Computed values

DFT (LDA) gives tetragonal ordered Cd0.25Zn0.75Pt (I4/mmm) (remark: doubtful: it includes the strain energy of another functional's geometry) a formation energy of -0.5 eV per atom.

DFT-r2SCAN predicts that Pt3Se4 (C2/m) has a formation energy of -0.2 eV per atom.

BLYP gives Mg3Pd4Al (I4/mmm) (remark: doubtful: it includes the strain energy of another functional's geometry) a formation energy of -0.8 eV per atom.

PET-OMat-S (machine-learned potential) gives TlMgSbBr6 (P-31c) a formation energy of -1.1 eV per atom.

DFT-r2SCAN predicts that tetragonal YScSe (P4/nmm) has a formation energy of -1.2 eV per atom.

DFT-PBEsol predicts that monoclinic Ta2HfVC3 (Cm) has a formation energy of -0.7 eV per atom.

DFT-PBEsol predicts that TaV3Co4Ge4 (Pm) has a formation energy of -0.4 eV per atom.

DFT-HSE06 gives trigonal CdGeTeO6 (P312) a formation energy of -1.4 eV per atom.

In experiments on CdSe (hexagonal, P63mc), the formation enthalpy is -144.8 kJ/mol (298 K). r²SCAN+D3(BJ) gives hexagonal cadmium(II) selenide (P63/mmc) (starting model isostructural with NiAs) a formation energy of -0.6 eV per atom.

DFT-PBEsol gives PbZnSe2 (C2/m) a formation energy of -0.4 eV per atom.

DFT-PBEsol predicts that orthorhombic MgGa2Te4 (Aem2) has a formation energy of -0.4 eV per atom.

DFT-r2SCAN predicts that monoclinic Zn3Hg3Se5Te (C2/m) has a formation energy of -0.2 eV per atom.

DFT-r2SCAN gives orthorhombic ordered GeS0.6Te0.4 (Immm) a formation energy of 0.0 eV per atom.

vdW-DF-cx gives Mo2AlN (P63/mmc) (remark: doubtful: it includes the strain energy of another functional's geometry) a formation energy of -0.4 eV per atom.

DFT-HSE06 gives tetragonal MgRuNi2C (P4/mmm) a formation energy of -0.2 eV per atom.

DFT-PBEsol gives La2Cu2Mg (Immm) a formation energy of -0.1 eV per atom.